Q: What does ωB97M-V//ωB97X-D3(BJ) give for gaseous SnH2(AsH3) (name: (arsine)dihydridotin)?
A: The Sn(5p) character of the attached electron's orbital at the anion's equilibrium geometry is 83 %, the H(1s) character of the attached electron's orbital at the anion's equilibrium geometry is 8 % and the r.m.s. radius of the attached electron's orbital in the geometry-optimised anion is 2.6 Å.

Task: estimate the ωB97M-V//ωB97X-D3(BJ) result for gaseous SnMe2(OMe)2 (name: dimethoxodimethyltin).
Answer: Sn(5p) character of the attached electron's orbital at the anion's equilibrium geometry 40 %, O(2p) character of the attached electron's orbital at the anion's equilibrium geometry 22 %, Sn(5s) character of the attached electron's orbital at the anion's equilibrium geometry 21 %, C(2p) character of the attached electron's orbital at the anion's equilibrium geometry 6 %, H(1s) character of the attached electron's orbital at the anion's equilibrium geometry 4 % and fraction of the relaxed anion's excess-electron orbital outside the occupied free-atom shells 4 %

Task: estimate the ωB97M-V//ωB97X-D3(BJ) result for gaseous SnMe(OH) (name: hydroxo(methyl)tin).
Answer: Sn(5p) character of the attached electron's orbital at the anion's equilibrium geometry 90 %, O(2p) character of the attached electron's orbital at the anion's equilibrium geometry 6 % and r.m.s. radius of the attached electron's orbital in the geometry-optimised anion 2.3 Å

Q: What does ωB97M-V//ωB97X-D3(BJ) give for gaseous SnH2Et (name: ethyldihydridotin)?
A: The Sn(5p) character of the attached electron's orbital at the anion's equilibrium geometry is 63 %, the Sn(5s) character of the attached electron's orbital at the anion's equilibrium geometry is 19 %, the H(1s) character of the attached electron's orbital at the anion's equilibrium geometry is 9 %, the C(2p) character of the attached electron's orbital at the anion's equilibrium geometry is 7 % and the r.m.s. radius of the attached electron's orbital in the geometry-optimised anion is 2.0 Å.

Task: estimate the ωB97M-V//ωB97X-D3(BJ) result for gaseous SnH2 (name: tin dihydride).
Answer: Sn(5p) character of the attached electron's orbital at the anion's equilibrium geometry 100 % and r.m.s. radius of the attached electron's orbital in the geometry-optimised anion 2.2 Å

Q: What does ωB97M-V//ωB97X-D3(BJ) give for gaseous SnMe3(NH2) (name: amidotrimethyltin) (remark: the ion is at best metastable)?
A: The Sn(5p) character of the attached electron's orbital at the anion's equilibrium geometry is 35 %, the Sn(5s) character of the attached electron's orbital at the anion's equilibrium geometry is 16 %, the N(2p) character of the attached electron's orbital at the anion's equilibrium geometry is 16 %, the C(2p) character of the attached electron's orbital at the anion's equilibrium geometry is 9 %, the H(1s) character of the attached electron's orbital at the anion's equilibrium geometry is 6 % and the C(2s) character of the attached electron's orbital at the anion's equilibrium geometry is 4 %.

Task: estimate the ωB97M-V//ωB97X-D3(BJ) result for gaseous SnF(OH) (name: fluoro(hydroxo)tin).
Answer: Sn(5p) character of the attached electron's orbital at the anion's equilibrium geometry 88 %, O(2p) character of the attached electron's orbital at the anion's equilibrium geometry 6 % and r.m.s. radius of the attached electron's orbital in the geometry-optimised anion 2.2 Å

Task: estimate the ωB97M-V//ωB97X-D3(BJ) result for gaseous SnMe(NH2)3 (name: triamido(methyl)tin) (remark: the ion is at best metastable).
Answer: Sn(5p) character of the attached electron's orbital at the anion's equilibrium geometry 31 %, N(2p) character of the attached electron's orbital at the anion's equilibrium geometry 29 %, Sn(5s) character of the attached electron's orbital at the anion's equilibrium geometry 19 %, H(1s) character of the attached electron's orbital at the anion's equilibrium geometry 5 %, fraction of the relaxed anion's excess-electron orbital outside the occupied free-atom shells 10 % and r.m.s. radius of the attached electron's orbital in the geometry-optimised anion 2.4 Å

Q: What does ωB97M-V//ωB97X-D3(BJ) give for gaseous Sn(NEtMe)2 (name: bis(ethylmethylamido)tin)?
A: The Sn(5p) character of the attached electron's orbital at the anion's equilibrium geometry is 86 %, the N(2p) character of the attached electron's orbital at the anion's equilibrium geometry is 8 % and the r.m.s. radius of the attached electron's orbital in the geometry-optimised anion is 2.4 Å.

Task: estimate the ωB97M-V//ωB97X-D3(BJ) result for gaseous SnFBr (name: bromofluorotin).
Answer: Sn(5p) character of the attached electron's orbital at the anion's equilibrium geometry 89 %, Br(4p) character of the attached electron's orbital at the anion's equilibrium geometry 5 % and r.m.s. radius of the attached electron's orbital in the geometry-optimised anion 2.1 Å

Task: estimate the ωB97M-V//ωB97X-D3(BJ) result for gaseous SnH2Me (name: dihydrido(methyl)tin).
Answer: Sn(5p) character of the attached electron's orbital at the anion's equilibrium geometry 62 %, Sn(5s) character of the attached electron's orbital at the anion's equilibrium geometry 21 %, H(1s) character of the attached electron's orbital at the anion's equilibrium geometry 10 %, C(2p) character of the attached electron's orbital at the anion's equilibrium geometry 6 % and r.m.s. radius of the attached electron's orbital in the geometry-optimised anion 2.0 Å

Q: What does ωB97M-V//ωB97X-D3(BJ) give for gaseous SnMe (name: methyltin)?
A: The Sn(5p) character of the attached electron's orbital at the anion's equilibrium geometry is 98 % and the r.m.s. radius of the attached electron's orbital in the geometry-optimised anion is 2.2 Å.

Task: estimate the ωB97M-V//ωB97X-D3(BJ) result for gaseous SnHMe2 (name: hydridodimethyltin).
Answer: Sn(5p) character of the attached electron's orbital at the anion's equilibrium geometry 58 %, Sn(5s) character of the attached electron's orbital at the anion's equilibrium geometry 21 %, C(2p) character of the attached electron's orbital at the anion's equilibrium geometry 10 %, H(1s) character of the attached electron's orbital at the anion's equilibrium geometry 8 % and r.m.s. radius of the attached electron's orbital in the geometry-optimised anion 2.0 Å

Task: estimate the ωB97M-V//ωB97X-D3(BJ) result for gaseous SnH2(OH)2 (name: dihydridodihydroxotin).
Answer: Sn(5p) character of the attached electron's orbital at the anion's equilibrium geometry 44 %, Sn(5s) character of the attached electron's orbital at the anion's equilibrium geometry 18 %, H(1s) character of the attached electron's orbital at the anion's equilibrium geometry 17 %, O(2p) character of the attached electron's orbital at the anion's equilibrium geometry 16 %, fraction of the relaxed anion's excess-electron orbital outside the occupied free-atom shells 5 % and r.m.s. radius of the attached electron's orbital in the geometry-optimised anion 2.1 Å

Q: What does ωB97M-V//ωB97X-D3(BJ) give for gaseous SnBr2 (name: tin dibromide)?
A: The Sn(5p) character of the attached electron's orbital at the anion's equilibrium geometry is 86 %, the Br(4p) character of the attached electron's orbital at the anion's equilibrium geometry is 11 % and the r.m.s. radius of the attached electron's orbital in the geometry-optimised anion is 2.1 Å.

Task: estimate the ωB97M-V//ωB97X-D3(BJ) result for gaseous SnH3(OSiMe3) (name: trihydrido(trimethylsiloxo)tin).
Answer: Sn(5p) character of the attached electron's orbital at the anion's equilibrium geometry 47 %, Sn(5s) character of the attached electron's orbital at the anion's equilibrium geometry 18 %, H(1s) character of the attached electron's orbital at the anion's equilibrium geometry 17 %, O(2p) character of the attached electron's orbital at the anion's equilibrium geometry 11 % and r.m.s. radius of the attached electron's orbital in the geometry-optimised anion 2.1 Å

Q: What does ωB97M-V//ωB97X-D3(BJ) give for gaseous SnH2Ph (name: dihydrido(phenyl)tin)?
A: The Sn(5p) character of the attached electron's orbital at the anion's equilibrium geometry is 61 %, the Sn(5s) character of the attached electron's orbital at the anion's equilibrium geometry is 20 %, the H(1s) character of the attached electron's orbital at the anion's equilibrium geometry is 10 %, the C(2p) character of the attached electron's orbital at the anion's equilibrium geometry is 7 % and the r.m.s. radius of the attached electron's orbital in the geometry-optimised anion is 2.0 Å.